Simulation summary

Crystal & System & Functional & Remark & Result \\
\hline
Si(100)-(2×1), with one F on each dimer atom & etch step (*Si)2(*SiF)SiF + H2O(g) → (*Si)2SiF(OH) + *SiHF (H2O breaking the Si-Si dimer bond), 1.18 nm² cell & RPBE//r2SCAN+rVV10 & not checked against measurements & adsorption energy before reaction (negative if bound) -0.01 eV; reaction energy (from the separated reactants to the product) -0.52 eV \\
α-cristobalite SiO2(101) with 4.9 single silanols per nm² & etch step (*CH2)(*O)2SiF + HF(g) → (*CH2)(*O)SiF2 + *OH (HF breaking the Si-O back bond; CH2 in place of one of the site's O neighbours), 1.63 nm² cell & r2SCAN+rVV10 & not checked against measurements & adsorption energy before reaction (negative if bound) -0.73 eV; reaction energy (from the separated reactants to the product) 0.09 eV; reaction energy (from the separated reactants to the product, at the best site found) -0.43 eV \\